Computed values

When the (103) surface of defect chalcopyrite HgGa2Se4 in I-4 is calculated with r2SCAN+rVV10, the surface energy σ is 0.59 J/m².
When the SnInAgSe4 (105) surface in I-4 is calculated with r2SCAN+rVV10, the surface energy σ is 0.48 J/m².
We ran r2SCAN+rVV10 on the PdTl2As4Se6S2 (01-1) surface in P-1 and found that its surface energy σ is 0.31 J/m².
We ran r²SCAN on the V4TiLa4O15 (103) surface in C2/c (remark: perhaps lowered by a distortion) and found that its surface energy σ is 1.24 J/m².
We ran r²SCAN on the Zr3SiO8 (110) surface in I-42m and found that its surface energy σ is 1.48 J/m².
We ran r²SCAN on the SnTiF6 (10-1) surface in P1 and found that its surface energy σ is 0.23 J/m².
When the ReTi2B2 (201) surface in P4/mbm is calculated with r²SCAN, the surface energy σ is 3.38 J/m².
When the GaMg3O (210) surface in Pm-3m is calculated with PBEsol, the surface energy σ is 0.93 J/m².
When the Ta2CSe2 (0001) surface in P-3m1 is calculated with r2SCAN+D4, the surface energy σ is 0.16 J/m².
We ran r²SCAN on the (11-21) surface plane of Mg2SiO4 (magnesium orthosilicate) in P-3m1 and found that its surface energy σ is 1.45 J/m².
We ran r²SCAN on the AlYS3 (121) surface in Pnma and found that its surface energy σ is 0.62 J/m².
When the Cs2TiSnMo2O16As2 (001) surface in P-1 is calculated with r²SCAN, the surface energy σ is 0.22 J/m².
We ran r²SCAN on the InMg2LiSb4 (010) surface in Pc and found that its surface energy σ is 0.37 J/m².
When the VCsN2 (110) surface in Fd-3m is calculated with r²SCAN, the surface energy σ is 1.22 J/m².
When the Ta3Y7O18 (10-1) surface in P-1 is calculated with r²SCAN, the surface energy σ is 1.35 J/m².
When the Ag5Zr2B2 (0001) surface in P-3m1 is calculated with r²SCAN, the surface energy σ is 0.88 J/m².
When the Cu3Si2 (01-15) surface in R-3m is calculated with r²SCAN, the surface energy σ is 0.85 J/m².
We ran r²SCAN on the YSiAsO6 (20-21) surface in P312 and found that its surface energy σ is 1.40 J/m².
We ran r²SCAN on the AlMg2Y2LiB12 (131) surface in Pmc21 and found that its surface energy σ is 1.95 J/m².
We ran r2SCAN+rVV10 on the chalcopyrite ZnGeSb2 (114) surface in I-42d and found that its surface energy σ is 0.71 J/m².
We ran r²SCAN on the AgPt4La (311) surface in F-43m and found that its surface energy σ is 1.56 J/m².
When the IrRhZr2GeTe (001) surface in Pmm2 is calculated with r²SCAN (remark: may be polar), the surface energy σ is 1.64 J/m².
When the In2Nb3ZrC2 (10-10) surface in P3m1 is calculated with r²SCAN, the surface energy σ is 1.82 J/m².
When the (11-20) surface of IrSb in P63/mmc is calculated with PBEsol, the surface energy σ is 1.27 J/m².
When the Be3Ni2Si (0001) surface in P-3m1 (spin-restricted) is calculated with PBEsol, the surface energy σ is 2.12 J/m².
When the (11-24) surface of CsAgSe in P63/mmc is calculated with r2SCAN+rVV10, the surface energy σ is 0.37 J/m².
We ran r²SCAN on the Sc2AcTmO6 (001) surface in Pmc21 and found that its surface energy σ is 1.28 J/m².
When the ordered Mg0.5Zn0.5O (11-20) surface in P3m1 is calculated with r²SCAN, the surface energy σ is 1.35 J/m².
When the Cu2AsPS2 (0001) surface in P31 is calculated with r²SCAN (remark: may be polar), the surface energy σ is 0.49 J/m².
We ran r²SCAN on the NiMgLi3O2F3 (100) surface in P2/m and found that its surface energy σ is 0.59 J/m².
When the Cs2TiSnW2O16As2 (012) surface in P1 is calculated with r²SCAN, the surface energy σ is 0.43 J/m².
We ran r²SCAN on the Nb3TaGa2O12 (021) surface in Cmmm (remark: may be polar) and found that its surface energy σ is 1.02 J/m².